amorphous InZnO_x (In/Zn = 1/2), O atom (bonded to 1 In and 3 Zn; to 2 In and 2 Zn without the defect; 3.37 Å from the defect) at an O vacancy holding one H (charge -1; as H on metal; the missing O was bonded to 1 In and 2 Zn; nearest metals Zn at 1.8 Å, Zn at 2.0 Å, In at 2.2 Å, In at 3.2 Å and Zn at 3.3 Å) | HSE06 on r²SCAN geometries (remark: such values missed their lab check; a learned potential made the glass; it may ionize in a larger cell; metals trap two of the electrons, and in HSE06 such forms are almost never as stable as charge +1) | quadrupole coupling C_Q of ¹⁷O 2.13 MHz